Calculated properties

ScPt2Ga7 [Fmmm], Si at the Ga position (Si_Ga) (12-fold site), substituted fraction x = 1/21 by PET-OMat-S (machine-learned potential) => energy of substitution 0.48 eV